Calculated properties

Q: What does DFT-r2SCAN give for monoclinic gallium sesquisulfide in #9?
A: The stiffness coefficient c$_{11}$ is 77.1 GPa, the stiffness coefficient c$_{12}$ is 21.5 GPa, the stiffness coefficient c$_{13}$ is 17.8 GPa, the stiffness coefficient c$_{22}$ is 67.9 GPa, the stiffness coefficient c$_{23}$ is 14.4 GPa and the stiffness coefficient c$_{33}$ is 109 GPa.